Simulation summary

Hf2ZrSe4Te2 (P3m1), phosphorus substituting for selenium (P_Se) (site 4 of 4), 1 of 16 replaced | PET-MAD-S 1.6 (machine-learned potential) (remark: doubtful: it includes the strain energy of another functional's geometry) | ΔE_sub: 1.9 eV
Si5C3 (P-43m), manganese substituting for silicon (Mn_Si) (next to 4 Si), 1 of 20 replaced | PET-OMat-S (machine-learned potential) | ΔE_sub: 2.5 eV
Al3Sb2As (P3m1), germanium substituting for aluminum (Ge_Al) (next to 1 As and 3 Sb), 1 of 12 replaced | PET-OMat-S (machine-learned potential) | ΔE_sub: 0.9 eV
ZrTa2C3 (P-3m1), scandium substituting for zirconium (Sc_Zr), 1 of 4 replaced | r2SCAN+rVV10 | ΔE_sub: -0.1 eV
bcc In, mercury at a substitutional site (Hg_In), 1 of 32 replaced | GGA-PBE (remark: doubtful) | ΔE_sub: -0.2 eV
β-InSe, antimony substituting for selenium (Sb_Se), 1 of 16 replaced | r2SCAN+D4 (remark: doubtful: it includes the strain energy of another functional's geometry) | ΔE_sub: 2.2 eV
BiSb3S2Te4 (Cm), selenium substituting for sulfur (Se_S) (next to 3 Bi), 1 of 6 replaced | RPBE+D3 (remark: doubtful: it includes the strain energy of another functional's geometry) | ΔE_sub: 0.0 eV
TaWS4 (P-6m2), Nb substituting for Ta, 1 in 4 | PBE+D3(BJ) | ΔE_sub: 0.0 eV
GaAl3O6 (Cm), N substituting for O (site 1 of 6), 1 in 18 | r2SCAN+D3(BJ) (remark: doubtful: it includes the strain energy of another functional's geometry) | ΔE_sub: 5.0 eV
Ni2TlS2 (I4/mmm), manganese substituting for nickel (Mn_Ni), 1 of 10 replaced | GGA-PBEsol | ΔE_sub: -0.6 eV
Heusler TiRu2Al (Fm-3m), Pt substituting for Ru, 1 in 16 | rev-vdW-DF2 (remark: doubtful: it includes the strain energy of another functional's geometry) | ΔE_sub: -1.5 eV
RuTe2 (Pa-3), iodine substituting for tellurium (I_Te), 1 of 16 replaced | MACE-MPA-0 (machine-learned potential) | ΔE_sub: 1.2 eV
GaAlN2 (Cm), Ge substituting for Ga (site 1 of 3), 1 in 9 | GGA-PBEsol | ΔE_sub: 2.6 eV
AgIn (P-6m2), gold substituting for silver (Au_Ag), 1 of 18 replaced | GGA-PBE | ΔE_sub: -0.2 eV
Al3GaSb2As2 (Fmm2), Ge substituting for Ga, 1 in 4 | GGA-PBEsol (remark: doubtful: it includes the strain energy of another functional's geometry) | ΔE_sub: 1.0 eV
SnSi4C2Ge3 (Cm), antimony substituting for germanium (Sb_Ge) (site 3 of 3), 1 of 9 replaced | r2SCAN+D3(BJ)-ATM (remark: doubtful: it includes the strain energy of another functional's geometry) | ΔE_sub: 1.0 eV